Compound	Space group	Theory	Result
Gd₂CrSbO₇	Imma	HSE06	calculated direct band gap 3.90 eV; calculated Eg^SOC 3.34 eV
Er3Pd7P4	C2/m	r2SCAN	elastic stiffness C44 69.4 GPa; elastic stiffness C55 52.8 GPa; elastic stiffness C66 62.7 GPa; elastic stiffness C15 -7.0 GPa; elastic stiffness C25 -2.6 GPa; elastic stiffness C35 6.7 GPa